Relaxed structures from a DFT study of Si on Zr's site next to interstitial O in ZrO2 (P21/c); at a 3-fold site of O

They can include metastable forms, forms that only their symmetry keeps from distorting, and reference structures, such as a clean host or a free molecule. Many lattices were held, and may come from another functional. Learned potentials proposed many of the starting structures, and made any amorphous part.

A supercell with the defect (49 O, 1 Si and 23 Zr atoms, charge -2), relaxed in r2SCAN:
73
Lattice="-6.0151 5.2249 5.2704 -6.0151 -5.2249 5.2704 3.43 0 10.5114" pbc="T T T"
O -3.717 0.808 3.376
Zr -1.815 -0.17 3.716
Zr -4.694 -2.788 4.196
O -2.939 -1.702 4.463
O -1.123 1.242 5.166
O -5.776 -1.251 5.408
O -0.544 -1.253 5.376
O -5.753 3.895 5.467
O -3.968 1.701 5.978
O -4 -3.299 6.182
Zr -2.341 2.878 6.336
Zr -7.296 -2.404 6.449
Zr -2.164 -2.404 6.355
Zr -5.119 0.214 6.786
Zr 0.013 0.229 6.807
O -3.318 -0.81 7.046
O -1.495 1.354 7.745
O -6.662 -3.886 7.823
O -6.599 1.375 7.754
O -3.794 3.605 7.861
O -1.03 -1.367 8.015
O -6.16 -1.338 8.046
O -6.339 3.904 8.061
O -4.289 -4.463 8.741
O 0.862 0.882 8.658
O -9.455 0.984 8.747
O -4.317 0.876 8.751
Zr -2.617 -0.258 8.981
Zr -7.86 -0.238 9.136
Zr 2.579 -0.209 9.081
Zr -5.378 2.506 9.341
Zr -5.554 -2.877 9.405
O -8.824 -2.049 9.465
O -3.802 -1.793 9.682
O -1.793 1.115 10.292
O -3.552 3.322 10.287
O -7.021 1.324 10.368
O -6.571 -1.345 10.642
O -1.503 -1.353 10.66
O -8.949 -0.37 11.219
O -4.751 -3.591 11.31
O 0.423 1.737 11.343
O -4.903 1.762 11.451
Zr -3.08 -2.403 11.639
Si -3.661 2.734 11.845
Zr -6.109 0.16 12.042
Zr -0.843 0.239 11.969
Zr -10.788 0.068 12.084
O -4.308 -0.873 12.316
O 0.855 -0.847 12.302
O -4.23 4.112 12.53
O -2.612 1.793 12.751
O -2.397 -3.813 13.069
O -7.59 1.334 13.085
O -7.134 -1.34 13.252
O -1.98 -1.25 13.259
O -1.756 4.133 13.476
O -5.275 0.842 13.975
Zr -3.575 -0.25 14.27
Zr -8.575 -0.373 14.44
Zr -1.283 2.452 14.591
Zr -6.398 -2.851 14.708
Zr -6.415 2.365 14.725
O -4.594 -1.8 14.963
O -4.69 3.508 15.037
O -2.865 1.264 15.566
O -2.76 -3.977 15.696
O -8.008 1.243 15.736
O -7.178 -1.176 15.825
O -5.647 1.736 16.613
Zr -3.933 2.838 16.922
Zr -6.824 0.189 17.345
O -5.031 -0.823 17.622

A supercell with the defect (49 O, 1 Si and 23 Zr atoms, charge -2), relaxed in HSE06:
73
Lattice="-6.0151 5.2249 5.2704 -6.0151 -5.2249 5.2704 3.43 0 10.5114" pbc="T T T"
O -3.708 0.828 3.354
Zr -1.812 -0.172 3.714
Zr -4.687 -2.789 4.198
O -2.948 -1.679 4.479
O -1.104 1.236 5.156
O -5.787 -1.256 5.421
O -0.558 -1.26 5.393
O -5.762 3.897 5.478
O -3.961 1.691 5.972
O -3.986 -3.311 6.156
Zr -2.346 2.885 6.337
Zr -2.164 -2.395 6.352
Zr -7.299 -2.403 6.455
Zr -5.113 0.215 6.787
Zr 0.015 0.235 6.807
O -3.329 -0.83 7.067
O -6.58 1.379 7.737
O -1.482 1.359 7.736
O -6.657 -3.884 7.821
O -3.779 3.629 7.845
O -1.039 -1.359 8.025
O -6.175 -1.338 8.056
O -6.346 3.894 8.079
O 0.873 0.899 8.637
O -4.275 -4.445 8.719
O -4.306 0.887 8.733
O -9.444 1 8.732
Zr -2.617 -0.263 8.981
Zr -7.879 -0.252 9.148
Zr 2.576 -0.205 9.082
Zr -5.397 2.48 9.342
Zr -5.552 -2.879 9.408
O -8.832 -2.055 9.484
O -3.812 -1.774 9.705
O -1.771 1.102 10.279
O -3.582 3.335 10.28
O -7.011 1.316 10.359
O -1.51 -1.359 10.67
O -6.583 -1.349 10.654
O -8.951 -0.371 11.198
O -4.738 -3.608 11.291
O 0.436 1.715 11.323
O -4.889 1.74 11.433
Zr -3.083 -2.403 11.639
Si -3.665 2.734 11.834
Zr -0.833 0.238 11.968
Zr -10.769 0.069 12.079
Zr -6.106 0.159 12.05
O -4.323 -0.901 12.345
O 0.849 -0.863 12.321
O -4.236 4.1 12.54
O -2.597 1.813 12.729
O -2.38 -3.808 13.058
O -7.569 1.344 13.071
O -7.142 -1.33 13.264
O -1.991 -1.242 13.27
O -1.758 4.147 13.498
O -5.264 0.856 13.963
Zr -3.585 -0.262 14.277
Zr -8.58 -0.375 14.451
Zr -1.285 2.45 14.593
Zr -6.393 -2.853 14.713
Zr -6.406 2.364 14.728
O -4.609 -1.786 14.991
O -4.696 3.527 15.054
O -2.851 1.261 15.549
O -2.754 -3.97 15.681
O -7.991 1.246 15.727
O -7.198 -1.181 15.836
O -5.63 1.717 16.594
Zr -3.934 2.842 16.921
Zr -6.821 0.189 17.349
O -5.048 -0.845 17.645

A supercell with the defect (49 O, 1 Si and 23 Zr atoms, charge -2), relaxed in PBEsol:
73
Lattice="-6.0151 5.2249 5.2704 -6.0151 -5.2249 5.2704 3.43 0 10.5114" pbc="T T T"
O -3.703 0.815 3.375
Zr -1.809 -0.177 3.718
Zr -4.693 -2.794 4.197
O -2.941 -1.698 4.468
O -1.122 1.246 5.164
O -5.778 -1.254 5.413
O -0.552 -1.25 5.378
O -5.753 3.897 5.468
O -3.968 1.701 5.982
O -3.99 -3.302 6.169
Zr -2.347 2.891 6.338
Zr -2.159 -2.392 6.357
Zr -7.294 -2.397 6.453
Zr -5.122 0.22 6.788
Zr 0.01 0.24 6.806
O -3.326 -0.817 7.053
O -1.492 1.359 7.746
O -6.659 -3.886 7.823
O -6.599 1.376 7.755
O -3.789 3.62 7.848
O -1.033 -1.363 8.018
O -6.167 -1.336 8.051
O -6.334 3.901 8.062
O 0.87 0.891 8.65
O -4.282 -4.447 8.731
O -4.311 0.882 8.739
O -9.454 0.983 8.744
Zr -2.616 -0.264 8.983
Zr -7.861 -0.244 9.141
Zr 2.584 -0.213 9.082
Zr -5.389 2.492 9.343
Zr -5.56 -2.881 9.407
O -8.84 -2.039 9.484
O -3.81 -1.782 9.693
O -1.793 1.115 10.294
O -3.562 3.328 10.269
O -7.017 1.326 10.368
O -6.575 -1.344 10.645
O -1.504 -1.351 10.663
O -8.938 -0.356 11.22
O -4.747 -3.594 11.3
O 0.429 1.726 11.335
O -4.894 1.747 11.435
Zr -3.08 -2.397 11.638
Si -3.649 2.735 11.841
Zr -6.114 0.164 12.045
Zr -0.841 0.245 11.974
Zr -10.783 0.079 12.081
O -4.32 -0.888 12.332
O 0.853 -0.854 12.31
O -4.238 4.115 12.534
O -2.594 1.781 12.756
O -2.392 -3.814 13.066
O -7.582 1.341 13.087
O -7.134 -1.338 13.255
O -1.982 -1.25 13.263
O -1.763 4.127 13.475
O -5.264 0.852 13.966
Zr -3.576 -0.26 14.273
Zr -8.573 -0.372 14.434
Zr -1.289 2.445 14.596
Zr -6.4 -2.858 14.71
Zr -6.414 2.361 14.729
O -4.605 -1.792 14.982
O -4.691 3.513 15.043
O -2.861 1.259 15.57
O -2.755 -3.977 15.696
O -8.003 1.247 15.734
O -7.187 -1.176 15.827
O -5.637 1.727 16.607
Zr -3.93 2.845 16.922
Zr -6.828 0.194 17.345
O -5.043 -0.837 17.637

A supercell with the defect (49 O, 1 Si and 23 Zr atoms, charge -2), relaxed in RPBE:
73
Lattice="-6.0151 5.2249 5.2704 -6.0151 -5.2249 5.2704 3.43 0 10.5114" pbc="T T T"
O -3.726 0.789 3.397
Zr -1.818 -0.171 3.721
Zr -4.702 -2.794 4.196
O -2.934 -1.72 4.448
O -1.135 1.246 5.171
O -5.768 -1.248 5.403
O -0.538 -1.245 5.37
O -5.746 3.895 5.463
O -3.968 1.706 5.982
O -4.013 -3.288 6.207
Zr -2.338 2.883 6.328
Zr -7.295 -2.401 6.45
Zr -2.167 -2.405 6.356
Zr -5.123 0.218 6.785
Zr 0.009 0.232 6.808
O -3.31 -0.793 7.029
O -6.669 -3.888 7.824
O -6.614 1.373 7.762
O -1.506 1.355 7.751
O -3.791 3.597 7.857
O -1.023 -1.373 8.01
O -6.15 -1.339 8.041
O -6.333 3.907 8.055
O 0.849 0.868 8.681
O -4.3 -4.477 8.761
O -4.328 0.865 8.767
O -9.463 0.977 8.755
Zr -2.616 -0.256 8.982
Zr -7.854 -0.233 9.127
Zr 2.58 -0.211 9.084
Zr -5.376 2.51 9.344
Zr -5.555 -2.881 9.402
O -8.815 -2.055 9.439
O -3.793 -1.807 9.663
O -1.818 1.128 10.307
O -3.542 3.316 10.276
O -7.025 1.331 10.37
O -6.559 -1.338 10.635
O -1.495 -1.346 10.655
O -8.951 -0.365 11.21
O -4.76 -3.575 11.329
O 0.409 1.755 11.363
O -4.909 1.773 11.465
Zr -3.079 -2.397 11.639
Si -3.646 2.741 11.849
Zr -6.109 0.163 12.039
Zr -0.847 0.243 11.973
Zr -10.792 0.066 12.089
O -4.294 -0.851 12.296
O 0.864 -0.829 12.283
O -4.221 4.139 12.516
O -2.611 1.779 12.772
O -2.414 -3.816 13.074
O -7.606 1.329 13.09
O -7.121 -1.346 13.246
O -1.969 -1.259 13.256
O -1.755 4.122 13.461
O -5.285 0.825 13.994
Zr -3.57 -0.25 14.268
Zr -8.568 -0.371 14.433
Zr -1.283 2.451 14.591
Zr -6.404 -2.855 14.71
Zr -6.418 2.362 14.724
O -4.584 -1.816 14.942
O -4.684 3.492 15.019
O -2.876 1.263 15.576
O -2.769 -3.982 15.707
O -8.02 1.241 15.74
O -7.172 -1.177 15.826
O -5.662 1.756 16.632
Zr -3.935 2.838 16.922
Zr -6.831 0.192 17.342
O -5.019 -0.803 17.598
